Computed values

rhombohedral lanthanum aluminate, vacancy–Si complex (V$_\text{O}$–Si$_\text{Al}$), minimum-energy configuration at every charge state
functional: r2SCAN
remark: rough, as the host's stress is far from linear; the pair may not be bound; not checked against measurements
pressure coefficient of ε(+3/+2) − E$_V$: -13 meV/GPa
pressure coefficient of the (+3/+2) transition level relative to the conduction band, as depth below the CBM: 7 meV/GPa